Relaxed structures from a DFT study of As on Ga's site at the P core of the 30° Shockley partial in GaP (F-43m)

They can include metastable forms and reference structures, such as a clean host or a free molecule. Learned potentials proposed many of the starting structures, and made any amorphous part.

The defect in the dipole's cell (AsGa287P288), relaxed in r2SCAN:
576
Lattice="20.6184 -18.908 0.9328 19.5518 18.908 -0.8187 0 0 15.4207" pbc="T T T"
P 12.008 9.076 -0.36
Ga 27.623 9.835 -0.273
P 16.513 5.914 -0.201
P 23.211 5.884 -0.15
Ga 18.749 6.676 -0.157
Ga 25.431 6.671 -0.198
P 18.737 9.037 -0.166
P 25.411 9.032 -0.201
Ga 14.259 9.839 -0.236
Ga 20.966 9.815 -0.155
P 14.288 12.202 -0.206
Ga 23.266 3.524 -0.096
P 20.976 12.176 -0.119
Ga 16.533 12.976 -0.131
Ga 23.198 12.96 -0.143
P 23.229 15.321 -0.07
Ga 21.156 0.374 0.05
P 16.599 15.335 -0.045
Ga 18.842 16.133 -0.018
P 18.939 -0.417 0.08
Ga 19.098 -2.775 0.191
Ga 25.825 -2.746 0.23
P 12.604 -0.38 0.161
As 14.776 0.535 0.171
P 16.891 -3.588 0.255
Ga 12.578 -2.793 0.318
P 30.425 -3.439 0.384
Ga 10.335 -6.04 0.464
Ga 30.406 -5.823 0.473
P 10.4 -3.714 0.474
P 8.085 -6.726 0.576
Ga 5.884 -2.789 0.692
Ga 32.696 -2.697 0.823
P 5.954 -0.411 0.819
Ga 3.793 0.423 0.927
P 39.652 -0.408 1.061
Ga 37.446 0.394 1.119
P 32.869 -0.353 1.228
P 4.067 2.774 1.154
Ga 6.331 3.549 1.214
P 6.386 5.911 1.313
Ga 33.161 3.598 1.442
P 33.196 5.946 1.48
Ga 8.637 6.675 1.488
Ga 10.89 9.879 1.546
P 9.277 -0.59 1.625
P 10.977 2.716 1.604
P 30.947 2.884 1.608
Ga 13.196 3.563 1.648
P 13.15 5.921 1.632
Ga 28.749 6.721 1.61
P 28.735 9.067 1.634
P 26.548 5.897 1.72
Ga 15.392 6.688 1.719
P 15.383 9.05 1.704
Ga 24.295 9.806 1.735
P 17.645 2.696 1.79
P 24.39 2.742 1.833
Ga 19.884 3.497 1.825
Ga 26.6 3.535 1.773
P 19.858 5.866 1.777
Ga 22.087 6.656 1.776
P 22.072 9.02 1.768
Ga 17.621 9.824 1.76
P 17.641 12.185 1.798
P 24.301 12.167 1.766
Ga 19.873 12.969 1.819
P 28.881 -0.387 1.88
Ga 24.522 0.384 1.935
P 19.929 15.331 1.901
Ga 22.157 16.129 1.884
P 22.31 -0.41 1.975
Ga 17.806 0.324 2.02
Ga 11.36 0.41 2.019
P 18.013 -16.146 2.123
Ga 20.237 -15.35 2.091
P 20.233 -3.557 2.125
Ga 22.454 -2.766 2.117
P 20.298 -12.991 2.169
Ga 15.861 -12.194 2.227
Ga 22.528 -12.201 2.177
P 22.55 -9.839 2.208
Ga 18.091 -9.067 2.216
Ga 24.784 -9.052 2.245
P 18.072 -6.713 2.212
P 24.777 -6.69 2.223
Ga 20.291 -5.915 2.186
P 26.971 -3.533 2.198
Ga 29.203 -2.704 2.236
P 15.685 -0.668 2.199
Ga 30.937 0.626 2.24
P 15.867 -9.839 2.256
Ga 13.608 -5.967 2.286
Ga 27.013 -5.893 2.287
P 13.588 -3.617 2.266
Ga 9.217 -2.883 2.318
Ga 15.831 -2.949 2.265
P 29.277 -9.853 2.383
Ga 11.41 -9.092 2.378
P 11.398 -6.745 2.412
P 31.531 -6.651 2.435
Ga 6.965 -5.958 2.516
Ga 33.787 -5.903 2.645
P 6.997 -3.604 2.566
Ga 7.246 0.398 2.634
P 33.842 -3.542 2.732
Ga 36.109 -2.776 2.824
P 2.753 -0.409 2.856
Ga 0.55 0.4 2.916
P 36.341 -0.418 3.028
Ga 34.146 0.362 3.125
P 7.501 2.718 3.128
P 34.247 2.751 3.327
P 9.771 5.846 3.445
Ga 32.09 6.711 3.429
Ga 9.776 3.456 3.464
Ga 29.877 3.691 3.547
P 29.85 6.014 3.539
Ga 12.008 6.681 3.538
P 12.01 9.059 3.497
P 14.338 2.696 3.623
Ga 14.256 9.835 3.621
Ga 27.627 9.828 3.58
P 27.716 2.757 3.693
Ga 16.564 3.509 3.714
Ga 23.262 3.523 3.749
P 16.515 5.876 3.658
P 23.214 5.884 3.701
Ga 18.748 6.662 3.699
Ga 25.434 6.675 3.652
P 18.736 9.026 3.688
P 25.41 9.034 3.653
Ga 20.966 9.813 3.699
P 14.28 12.202 3.652
P 20.984 12.177 3.734
Ga 16.524 12.973 3.728
Ga 23.209 12.967 3.71
Ga 27.792 0.375 3.823
P 21.043 2.733 3.765
P 16.582 15.333 3.82
P 23.269 15.333 3.781
Ga 18.822 16.129 3.841
P 18.999 -0.424 3.927
P 25.596 -0.405 3.902
Ga 21.199 0.376 3.897
P 21.338 -16.142 4.013
Ga 23.575 -15.342 4.022
Ga 14.496 0.335 3.959
Ga 16.903 -15.355 4.068
P 16.961 -12.992 4.139
P 23.642 -12.982 4.106
Ga 19.184 -12.207 4.107
P 19.201 -9.848 4.143
Ga 21.426 -9.056 4.134
P 21.411 -6.696 4.122
Ga 23.641 -5.91 4.137
P 23.585 -3.551 4.067
Ga 19.127 -2.782 4.055
Ga 25.813 -2.754 4.093
P 12.242 -0.432 4.061
Ga 25.882 -12.196 4.164
P 25.914 -9.83 4.185
Ga 14.757 -9.074 4.199
P 14.744 -6.725 4.2
P 28.17 -6.659 4.239
Ga 16.979 -5.99 4.176
P 16.953 -3.659 4.167
P 30.439 -3.435 4.235
Ga 12.449 -2.79 4.16
P 12.541 -9.856 4.275
Ga 28.157 -9.037 4.285
Ga 10.261 -5.911 4.327
Ga 30.411 -5.821 4.326
P 10.229 -3.519 4.342
P 8.061 -6.725 4.432
Ga 5.949 -2.789 4.539
P 6.204 -0.421 4.631
Ga 32.732 -2.728 4.665
Ga 3.953 0.396 4.749
Ga 31.006 0.623 4.722
P 39.589 -0.41 4.929
Ga 37.386 0.395 5.001
P 4.093 2.759 5
P 33.059 -0.41 5.073
Ga 6.346 3.536 5.055
P 6.393 5.903 5.156
Ga 33.181 3.603 5.278
P 33.203 5.95 5.337
Ga 8.64 6.672 5.333
P 30.982 2.868 5.425
Ga 10.89 9.877 5.396
P 10.937 2.668 5.484
Ga 13.194 3.487 5.53
P 13.146 5.865 5.481
Ga 28.746 6.732 5.49
P 28.737 9.076 5.498
Ga 26.591 3.541 5.607
P 19.876 5.883 5.634
P 26.545 5.903 5.575
Ga 15.387 6.664 5.57
Ga 22.099 6.665 5.629
P 15.379 9.031 5.555
P 22.074 9.024 5.623
Ga 17.618 9.813 5.613
Ga 24.295 9.803 5.591
P 17.642 12.176 5.649
P 24.291 12.16 5.627
P 29.056 -0.335 5.725
P 17.714 2.739 5.667
P 24.381 2.745 5.686
Ga 19.936 3.523 5.688
Ga 19.874 12.966 5.668
P 19.932 15.328 5.745
Ga 22.16 16.133 5.724
Ga 17.876 0.384 5.824
Ga 24.496 0.386 5.818
Ga 20.225 -15.349 5.95
P 15.679 -0.421 5.874
P 22.295 -0.411 5.85
P 17.999 -16.145 5.982
P 20.293 -12.989 6.027
Ga 22.521 -12.194 6.033
P 20.24 -3.558 5.997
Ga 15.79 -2.782 6.016
Ga 22.457 -2.766 5.982
Ga 15.866 -12.192 6.084
P 15.87 -9.839 6.12
P 22.55 -9.833 6.064
Ga 18.098 -9.08 6.09
Ga 24.785 -9.044 6.102
P 18.085 -6.733 6.102
P 24.784 -6.68 6.078
Ga 13.62 -5.938 6.121
Ga 20.295 -5.917 6.051
Ga 27.021 -5.879 6.139
P 13.583 -3.578 6.069
P 26.992 -3.513 6.05
Ga 29.23 -2.669 6.082
Ga 11.176 0.363 6.052
P 29.278 -9.855 6.234
Ga 11.416 -9.086 6.201
P 11.409 -6.737 6.202
P 31.529 -6.652 6.29
Ga 6.952 -5.975 6.383
Ga 9.164 -2.89 6.388
Ga 33.782 -5.902 6.509
P 6.956 -3.626 6.462
P 33.829 -3.54 6.61
P 2.775 -0.404 6.649
Ga 36.093 -2.765 6.691
Ga 0.568 0.399 6.724
Ga 7.089 0.41 6.686
P 36.274 -0.402 6.925
Ga 34.061 0.42 7.047
P 7.46 2.741 7.003
P 9.16 -0.597 7.071
P 34.235 2.784 7.194
Ga 9.753 3.472 7.325
P 9.762 5.856 7.297
Ga 32.084 6.721 7.282
P 12.011 9.054 7.342
Ga 29.885 3.589 7.381
P 29.867 5.948 7.386
Ga 12.007 6.672 7.378
Ga 27.618 9.826 7.437
P 14.364 2.742 7.511
P 27.697 2.775 7.538
P 16.526 5.897 7.516
Ga 25.432 6.669 7.511
P 18.737 9.033 7.545
P 25.408 9.027 7.509
Ga 14.258 9.829 7.47
P 14.288 12.194 7.502
Ga 27.871 0.423 7.619
P 21.057 2.74 7.634
Ga 16.589 3.539 7.574
Ga 23.274 3.527 7.612
P 23.214 5.886 7.56
Ga 18.758 6.673 7.554
Ga 20.965 9.813 7.555
P 20.972 12.174 7.591
Ga 16.532 12.971 7.578
Ga 23.193 12.957 7.567
P 23.219 15.317 7.64
P 25.657 -0.391 7.732
P 16.599 15.332 7.665
Ga 18.842 16.131 7.693
P 18.962 -0.403 7.789
Ga 14.63 0.401 7.79
Ga 21.175 0.382 7.761
P 21.343 -16.144 7.858
Ga 16.904 -15.351 7.931
Ga 23.579 -15.345 7.864
P 23.599 -3.544 7.924
Ga 19.103 -2.761 7.903
Ga 25.827 -2.744 7.943
P 12.474 -0.44 7.864
P 16.962 -12.99 7.999
P 23.643 -12.984 7.952
Ga 19.187 -12.211 7.97
Ga 25.885 -12.204 8.01
P 19.21 -9.854 8.009
P 25.914 -9.835 8.036
Ga 21.432 -9.055 7.993
P 21.421 -6.694 7.982
Ga 16.945 -5.913 8.004
Ga 23.65 -5.904 7.994
P 16.887 -3.55 7.962
Ga 12.498 -2.808 8.007
P 12.525 -9.83 8.13
Ga 14.748 -9.057 8.053
Ga 28.154 -9.038 8.134
P 14.725 -6.698 8.053
P 28.166 -6.66 8.092
P 30.424 -3.433 8.091
Ga 10.318 -6.062 8.171
Ga 30.403 -5.816 8.176
P 10.352 -3.746 8.179
P 8.071 -6.74 8.286
Ga 5.87 -2.79 8.403
Ga 32.695 -2.695 8.531
P 5.913 -0.412 8.535
Ga 3.764 0.423 8.639
P 39.653 -0.41 8.772
Ga 37.447 0.392 8.829
P 32.87 -0.351 8.938
P 4.058 2.772 8.862
Ga 6.323 3.549 8.918
P 6.38 5.911 9.018
Ga 33.161 3.6 9.153
P 33.197 5.95 9.191
Ga 8.63 6.678 9.187
Ga 10.883 9.895 9.232
P 9.217 -0.601 9.334
P 10.976 2.709 9.312
P 30.947 2.887 9.318
P 13.15 5.913 9.333
Ga 28.753 6.727 9.322
P 28.741 9.074 9.345
Ga 13.203 3.549 9.389
P 26.552 5.901 9.432
Ga 15.393 6.686 9.426
P 15.384 9.048 9.412
Ga 24.299 9.81 9.446
P 24.394 2.747 9.546
P 17.711 2.752 9.534
Ga 19.937 3.531 9.549
Ga 26.604 3.539 9.484
P 19.877 5.89 9.492
Ga 22.102 6.67 9.487
P 22.078 9.029 9.479
Ga 17.622 9.824 9.47
P 17.641 12.185 9.509
P 24.299 12.168 9.477
Ga 19.873 12.969 9.53
P 28.882 -0.385 9.591
P 19.929 15.331 9.614
Ga 22.157 16.129 9.598
P 22.311 -0.404 9.693
Ga 11.299 0.389 9.705
Ga 17.857 0.399 9.712
Ga 24.525 0.388 9.65
P 18.014 -16.148 9.834
Ga 20.237 -15.355 9.803
P 20.233 -3.547 9.838
Ga 22.456 -2.761 9.83
P 15.646 -0.386 9.785
P 20.301 -12.996 9.884
Ga 15.862 -12.189 9.938
Ga 22.529 -12.202 9.888
P 22.553 -9.841 9.92
Ga 18.089 -9.052 9.931
P 18.068 -6.691 9.927
P 24.78 -6.69 9.935
Ga 20.292 -5.906 9.898
P 26.973 -3.531 9.91
Ga 15.779 -2.75 9.887
Ga 29.204 -2.702 9.946
P 15.867 -9.832 9.967
Ga 24.787 -9.052 9.956
Ga 13.615 -5.923 9.991
Ga 27.015 -5.892 9.997
P 13.577 -3.56 9.954
Ga 9.197 -2.889 10.029
Ga 30.938 0.629 9.95
P 29.275 -9.849 10.085
Ga 11.418 -9.079 10.089
P 11.407 -6.727 10.119
P 31.529 -6.64 10.132
Ga 6.961 -5.961 10.226
Ga 33.787 -5.9 10.35
P 6.983 -3.608 10.278
Ga 7.219 0.395 10.34
P 33.842 -3.54 10.439
Ga 36.11 -2.775 10.534
P 2.748 -0.41 10.576
Ga 0.546 0.398 10.631
P 36.343 -0.417 10.739
Ga 34.148 0.363 10.835
P 7.488 2.719 10.83
P 34.248 2.753 11.037
P 9.762 5.861 11.141
Ga 32.093 6.718 11.139
Ga 9.757 3.469 11.152
Ga 11.982 6.744 11.2
P 11.999 9.105 11.181
Ga 29.879 3.695 11.258
P 29.853 6.019 11.251
Ga 14.255 9.849 11.323
Ga 27.631 9.833 11.29
P 14.318 2.786 11.37
P 27.718 2.759 11.406
Ga 16.568 3.54 11.435
P 16.519 5.901 11.373
P 23.221 5.89 11.414
Ga 18.755 6.676 11.412
Ga 25.439 6.68 11.365
P 18.74 9.037 11.401
P 25.415 9.039 11.363
Ga 20.97 9.82 11.411
P 14.281 12.212 11.359
P 20.987 12.183 11.446
Ga 16.526 12.978 11.438
Ga 23.213 12.971 11.422
Ga 27.795 0.376 11.536
P 21.058 2.744 11.49
Ga 23.275 3.529 11.468
P 16.583 15.337 11.531
P 23.275 15.336 11.495
P 18.982 -0.402 11.64
P 25.598 -0.403 11.616
Ga 21.195 0.388 11.612
Ga 18.823 16.131 11.553
P 21.338 -16.144 11.725
Ga 23.574 -15.342 11.733
Ga 14.441 0.438 11.656
Ga 16.904 -15.354 11.778
P 16.962 -12.99 11.848
P 23.643 -12.983 11.818
Ga 19.185 -12.206 11.816
P 19.203 -9.845 11.849
Ga 21.429 -9.055 11.844
P 21.414 -6.695 11.83
Ga 23.644 -5.909 11.848
P 23.586 -3.55 11.778
P 16.9 -3.54 11.815
Ga 19.115 -2.76 11.758
Ga 25.815 -2.753 11.805
P 12.229 -0.409 11.754
Ga 25.883 -12.196 11.874
P 25.917 -9.83 11.895
Ga 14.759 -9.056 11.906
P 14.74 -6.699 11.903
P 28.172 -6.659 11.948
Ga 16.955 -5.906 11.856
P 30.441 -3.434 11.944
Ga 12.447 -2.766 11.864
P 12.545 -9.846 11.985
Ga 28.159 -9.036 11.992
Ga 10.266 -5.902 12.034
Ga 30.412 -5.82 12.033
P 10.233 -3.508 12.048
P 8.066 -6.718 12.141
Ga 5.956 -2.786 12.256
Ga 32.733 -2.728 12.374
P 6.213 -0.418 12.351
Ga 31.007 0.624 12.432
Ga 3.959 0.396 12.466
P 39.59 -0.409 12.646
Ga 37.387 0.396 12.713
P 4.094 2.76 12.71
P 33.06 -0.409 12.783
Ga 6.346 3.538 12.763
P 6.394 5.905 12.866
Ga 33.182 3.605 12.988
P 33.205 5.952 13.046
Ga 8.641 6.677 13.041
P 30.984 2.869 13.135
P 13.109 6.012 13.144
Ga 10.889 9.885 13.104
P 10.917 2.722 13.17
Ga 13.101 3.685 13.171
Ga 28.747 6.734 13.202
P 28.739 9.079 13.208
Ga 26.594 3.542 13.321
P 19.874 5.888 13.346
P 26.546 5.905 13.287
Ga 15.382 6.702 13.274
Ga 22.1 6.668 13.34
P 22.078 9.028 13.334
P 15.382 9.061 13.262
Ga 17.623 9.828 13.324
Ga 24.3 9.81 13.302
P 24.301 12.168 13.338
P 29.06 -0.337 13.436
P 17.696 2.75 13.388
P 24.384 2.745 13.403
Ga 19.927 3.527 13.404
P 17.646 12.188 13.36
Ga 19.878 12.972 13.38
Ga 22.165 16.136 13.437
Ga 17.856 0.397 13.545
Ga 24.492 0.386 13.529
P 19.937 15.333 13.457
P 15.629 -0.412 13.558
P 22.288 -0.41 13.561
P 18 -16.144 13.692
Ga 20.227 -15.348 13.66
P 20.294 -12.988 13.736
Ga 22.524 -12.194 13.744
P 20.229 -3.554 13.696
Ga 15.775 -2.784 13.75
Ga 22.45 -2.766 13.687
Ga 15.867 -12.189 13.791
P 15.869 -9.834 13.824
P 22.552 -9.833 13.773
Ga 18.092 -9.06 13.781
Ga 24.788 -9.045 13.812
P 18.071 -6.704 13.775
P 24.786 -6.681 13.789
Ga 13.619 -5.938 13.834
Ga 20.291 -5.913 13.753
P 13.579 -3.574 13.772
P 26.994 -3.515 13.761
Ga 29.232 -2.672 13.794
Ga 11.262 0.436 13.762
P 29.279 -9.852 13.944
Ga 11.416 -9.082 13.913
P 11.409 -6.732 13.912
Ga 27.024 -5.881 13.851
P 31.529 -6.647 14
Ga 6.965 -5.963 14.095
Ga 9.198 -2.868 14.103
Ga 33.783 -5.899 14.219
P 6.984 -3.611 14.175
P 33.83 -3.537 14.32
Ga 36.093 -2.763 14.402
P 2.784 -0.401 14.366
Ga 0.575 0.401 14.438
Ga 7.138 0.415 14.394
P 36.273 -0.401 14.636
P 7.464 2.749 14.714
P 9.241 -0.567 14.785
Ga 34.06 0.42 14.758
P 34.235 2.784 14.903
Ga 9.749 3.488 15.035
P 9.763 5.868 15.011
Ga 32.084 6.718 14.992
P 14.223 2.933 15.059
Ga 29.886 3.588 15.092
P 29.866 5.946 15.096
Ga 12 6.703 15.098
P 27.699 2.773 15.25
Ga 27.871 0.421 15.328
P 21.046 2.733 15.344
Ga 16.507 3.557 15.257
P 25.657 -0.394 15.44
P 21.346 -16.142 15.569
Ga 16.904 -15.35 15.64
Ga 23.584 -15.344 15.576
P 23.595 -3.546 15.63
P 16.961 -12.988 15.706
P 23.646 -12.984 15.664
Ga 19.185 -12.205 15.673
Ga 25.889 -12.205 15.723
P 19.205 -9.846 15.703
P 25.917 -9.836 15.749
Ga 21.43 -9.054 15.699
P 21.417 -6.694 15.685
Ga 16.951 -5.939 15.703
Ga 23.647 -5.906 15.701
P 12.523 -9.834 15.84
Ga 14.747 -9.066 15.76
Ga 28.158 -9.041 15.849
P 14.725 -6.71 15.76
P 28.168 -6.663 15.805
